DFT results

compound, theory, remark, result
the reaction CHNH* → HCN* + H* on Si-terminated TiSi(210) (axes b < c < a), r2SCAN+rVV10//rev-vdW-DF2, not checked against measurements, reaction energy with each species adsorbed separately 0.06 eV
gas-phase reaction e + Mo(CO)4(N2) → N2⁺ + Mo(CO)4 + 2e, r2SCAN-D4//ωB97X-D3(BJ), not checked against measurements, reaction threshold energy from thermochemistry at 0 K 16.49 eV